{"compound": "α-cristobalite SiO2(101) with 4.9 NH2 per nm²", "system": "band of the N-H stretch of NH2 bonded to Hf and Si (the lower in wavenumber of 2 such; one mode per cell) at the reacting site after the step N-H* + HfCl4 → N-HfCl3* + HCl, 1.6 nm² cell", "method": "PBEsol", "remark": "not checked against measurements; one of several forms of this termination; the product may have lower forms; rough, from few k-points", "IR band intensity per simulation cell (sum over both field directions parallel to the surface) [km/mol]": 330}
{"compound": "hydroxylated (0001) surface of α-Al2O3 at a bridging OH coverage of 15.3 nm⁻²", "system": "band of the antisymmetric C-H stretch of CH3 bonded to O (one mode per cell) at the reacting site after the step O-H* + Hf(MeCp)2Me(OMe) → O-Hf(MeCp)2(OMe)* + CH4, 1.4 nm² surface cell", "method": "rev-vdW-DF2", "remark": "not checked against measurements; the product may have lower forms", "infrared band strength per cell for out-of-plane polarisation [km/mol]": 16}
{"compound": "otherwise H-covered Si(001)-2×1", "system": "band of the symmetric Ge-Si stretch of Si bonded to two Cl and two Ge (mixed with the symmetric Si-Cl stretch of Cl bonded to Si; motion of the slab's own bonds; one mode per cell) at the reacting site after the step SiCl2(g) → SiCl2* (at the two atoms of one dimer (bare Ge and bare Ge)), 2.4 nm² cell", "method": "PBEsol", "remark": "not checked against measurements; the product may have lower forms; less sure, as it couples to atoms that were held", "infrared band strength per cell for out-of-plane polarisation [km/mol]": 2.2}
{"compound": "otherwise H-covered Ge(110)", "system": "band of the bend of GeH bonded to three Ge (the lower in wavenumber of 2 such; one mode per cell) at the reacting site after the step GeH3* → GeH* + H2(g) (at two bonded surface atoms (Ge-GeH3 and Ge-H)), 1.4 nm² cell", "method": "r²SCAN+rVV10", "remark": "not checked against measurements; this method's intensities are noisy on Si and Ge, and weak ones by twofold or more; the product may have lower forms", "infrared band strength per cell for out-of-plane polarisation [km/mol]": 2.2}
{"compound": "hydroxyl-covered wurtzite-type ZnO(0001) with 5.6 bridged OH groups per nm²", "system": "band of the Si-O stretch of O bonded to Si and two Zn (one mode per cell) at the reacting site after the step O-H* + SiMe3(NMe2) → O-SiMe3* + HNMe2, 1.1 nm² surface cell", "method": "r²SCAN+rVV10", "remark": "not checked against measurements; the slab has an unscreened polarization field; the product may have lower forms", "infrared band strength per cell for out-of-plane polarisation [km/mol]": 160}
{"compound": "β-Si3N4(0001) covered with NH2 (6.0 nm⁻²) and NH (6.0 nm⁻²)", "system": "band of the Si-C stretch of CH2 bonded to C and Si (mixed with the skeletal bend at Si bonded to C, two Cl and N; 2 modes per cell) at the reacting site after the step N-H* + Si(nPr)Cl3 → N-Si(nPr)Cl2* + HCl, 1.5 nm² surface cell", "method": "rev-vdW-DF2", "remark": "not checked against measurements; the product may have lower forms", "infrared band strength per cell for out-of-plane polarisation [km/mol]": 5.7}
{"compound": "hydroxylated m-HfO2(-111) (2.3 terminal OH and 2.3 μ-OH per nm²)", "system": "band of the Hf-Cl stretch of Cl bonded to Hf (one mode per cell) at the reacting site after the step (O)2HfCl2* + H2O → (O)2HfCl(OH)* + HCl (earlier: HfCl4 binds at O-H and loses Cl as HCl, then the grafted group loses Cl as HCl to another O-H), 1.3 nm² surface cell", "method": "r²SCAN+rVV10", "remark": "not checked against measurements; the product may have lower forms; less sure, as it couples to atoms that were held", "infrared band strength per cell for out-of-plane polarisation [km/mol]": 22}